First-principles data

[M06-SX] β-Mg2V2O7: theoretical lowest direct bandgap = 5.270 eV
[evGW0@r²SCAN] GaAl4BP6 (space group #8): theoretical lowest direct bandgap = 2.113 eV
[PBEsol+D3(BJ)] In5Ga3Se7S (space group #156), +2.4% biaxial strain in the (0001) plane, other dimensions held: theoretical lowest direct bandgap = 0.291 eV
[DD-r²SCANH] B1 TlCl, -1% biaxial strain in the (110) plane: theoretical lowest direct bandgap = 3.558 eV [lab value: unstrained TlCl (Pm-3m): smallest direct gap = 3.42 eV]
[r²SCAN+D3(BJ)] Hf2Te3SCl4 (space group Cm): theoretical lowest direct bandgap = 0.962 eV
[optB86b-vdW] C13H10N4O5 (space group #5), at 0.5 GPa: theoretical lowest direct bandgap = 1.844 eV
[SCAN] MgLaLuO4 (space group #39), at 2 GPa: theoretical lowest direct bandgap = 4.458 eV
[GW (G0W0 from HSE06)] Ag3AuZn2O8 (space group #2): theoretical lowest direct bandgap = 2.662 eV